Computed values

($\bar{1}$11)-oriented monoclinic ZrO$_2$ after surface hydroxylation (4.5 × 10¹⁴ OH/cm² in bridging sites), O atom (in C9H17N2O3Zr; bonded to H and O; accepting an H bond from O, donating an H bond to O) of the adsorbed product of the step O-Zr(C5H5)(NMe2)2* + O3 → O-Zr(C5H5)(NMe2)(NMeCH2-OOOH)* (earlier: ZrCp(NMe2)3 binds at O-H and loses NMe2 as HNMe2), adsorbed at a surface density of 0.75 × 10¹⁴ per cm² by HSE06 ΔSCF on r²SCAN+rVV10 geometries (remark: its lab check passed, but had no case like this; the product may have lower forms; less sure, as electrons probably drifted into a level that the hole pulls down) → BE(O 1s) relative to E$_{vac}$ of the surface prior to adsorption (single-line experimental calibration) 538.51 eV, O 1s BE shift from the substrate signal 3.88 eV
product-side complex on the gas-phase ligand-exchange pathway from Mo(CH$_2$CHCH$_2$)$_4$ + AlH$_3$ to MoH(CH$_2$CHCH$_2$)$_3$ + AlH$_2$(CH$_2$CHCH$_2$), spin singlet by PW6B95-D3(BJ)//ωB97X-D3(BJ) (remark: not checked against measurements) → enthalpy relative to the separated reactants at 298 K -139.8 kJ mol⁻¹